Calculated properties

| crystal | space group | functional | result |
|---|---|---|---|
| Mo2Bi3YO12 | No. 15 | r2SCAN | field gradient Vzz (Y) -11.1 ×10²¹ V/m²; field gradient's asymmetry (Y) 0.01; field gradient Vzz (Mo) -4.64 ×10²¹ V/m²; field gradient's asymmetry (Mo) 0.93; quadrupole coupling size (Mo) 2.47 MHz; highest NQR line (Mo) 0.660 MHz |
| Na2Pb3PuSe6 | C2/m | r²SCAN+rVV10 | field gradient Vzz (Na) -0.191 ×10²¹ V/m²; field gradient's asymmetry (Na) 0.62; quadrupole coupling size (Na) 0.479 MHz; highest NQR line (Na) 0.255 MHz |
| Cs2ZnV3F12 | R-3m | r²SCAN+U | field gradient Vzz (Cs) 0.50 ×10²¹ V/m²; field gradient's asymmetry (Cs) 0.00; quadrupole coupling size (Cs) 0.042 MHz; highest NQR line (Cs) 0.009 MHz; field gradient Vzz (Zn) 1.06 ×10²¹ V/m²; field gradient's asymmetry (Zn) 0.00 |
| Y6Ir2Te3Se | C2/m | r²SCAN+rVV10 | field gradient Vzz (Se) -2.60 ×10²¹ V/m²; field gradient's asymmetry (Se) 0.28 |
| Sb2Se3 (antimony selenide) | No. 43 | r²SCAN+rVV10 | field gradient Vzz (Sb) -10.3 ×10²¹ V/m²; field gradient's asymmetry (Sb) 0.11; quadrupole coupling size (Sb) 135 MHz; highest NQR line (Sb) 40.5 MHz |
| Mn2TiF8 | C2/m | r²SCAN+U | field gradient Vzz (Mn) -3.70 ×10²¹ V/m²; field gradient's asymmetry (Mn) 0.20; quadrupole coupling size (Mn) 29.5 MHz; highest NQR line (Mn) 8.78 MHz; field gradient Vzz (Ti) -2.85 ×10²¹ V/m²; field gradient's asymmetry (Ti) 0.30 |
| Pd3Se | No. 63 | r2SCAN | field gradient Vzz (Se) 0.65 ×10²¹ V/m²; field gradient's asymmetry (Se) 0.18 |
| C10H10N4O | Cc | r²SCAN+rVV10 | field gradient Vzz (O) -21.0 ×10²¹ V/m²; field gradient's asymmetry (O) 0.66; quadrupole coupling size (O) 13.0 MHz; highest NQR line (O) 3.63 MHz |
| MnTl2Na2O6 | No. 12 | r2SCAN | field gradient Vzz (Mn) -1.53 ×10²¹ V/m²; field gradient's asymmetry (Mn) 0.17; quadrupole coupling size (Mn) 12.2 MHz; highest NQR line (Mn) 3.64 MHz |
| CrFrF4 | No. 189 | r²SCAN+U | field gradient Vzz (Fr) -9.89 ×10²¹ V/m²; field gradient's asymmetry (Fr) 0.35; field gradient Vzz (Cr) 4.11 ×10²¹ V/m²; field gradient's asymmetry (Cr) 0.01; quadrupole coupling size (Cr) 14.9 MHz; highest NQR line (Cr) 7.45 MHz |
| ZnPd7 | No. 225 | r2SCAN | field gradient Vzz (Zn) 0.00 ×10²¹ V/m² |
| AgN3O4 | No. 61 | r2SCAN | field gradient Vzz (Ag) -8.31 ×10²¹ V/m²; field gradient's asymmetry (Ag) 0.97 |
| AlFeRu2 | No. 123 | r2SCAN | field gradient Vzz (Ru) 3.84 ×10²¹ V/m²; field gradient's asymmetry (Ru) 0.92; quadrupole coupling size (Ru) 42.8 MHz; highest NQR line (Ru) 11.5 MHz; field gradient Vzz (Fe) 0.16 ×10²¹ V/m²; field gradient's asymmetry (Fe) 0.00 |
| Ag2RhSr6 | No. 14 | r2SCAN | field gradient Vzz (Rh) 1.13 ×10²¹ V/m²; field gradient's asymmetry (Rh) 0.65; field gradient Vzz (Ag) 3.14 ×10²¹ V/m²; field gradient's asymmetry (Ag) 0.58 |
| Ga4MnO8 | No. 12 | r²SCAN+U | field gradient Vzz (Mn) -7.02 ×10²¹ V/m²; field gradient's asymmetry (Mn) 0.26; quadrupole coupling size (Mn) 56.0 MHz; highest NQR line (Mn) 16.6 MHz |
| GaNi12Si3 | No. 123 | r2SCAN | field gradient Vzz (Ga) 0.65 ×10²¹ V/m²; field gradient's asymmetry (Ga) 0.00; quadrupole coupling size (Ga) 2.69 MHz; highest NQR line (Ga) 1.34 MHz |